formula, system, theory, remark, "E_b relative to 2 free H atoms (positive if bound), at fixed charge q = 0 [eV]", "E_b relative to 2 free H atoms (positive if bound), at fixed charge q = -1 [eV]", "energy to remove 2 H atoms to the free-atom limit, Fermi level at the bottom of the Si conduction band [eV]"
(V_N + 2H) defect near the interface of Si2N2O with the Si(001) substrate, 0.2 Å from interface 1 on the Si side, HSE06 hybrid DFT, one site in one model; not checked against measurements, 4.91, 4.68, 4.68